First-principles data

Formula, Symmetry, Theory, Calculated minimum vertical band gap [eV]
Cs3AuGe4, Pmmn, hybrid DFT (HSE06), 1.479